Simulation summary

- monoclinic CuAlSeTe(010) surface [Cc], 8.2 Å film: r2SCAN E_vac − E_CBM 3.94 eV
- monoclinic Bi2Sb4STe8 [Cm], free-standing 2D crystal, 2 layers: HSE06+D3 (remark: doubtful) E_vac − E_CBM 4.38 eV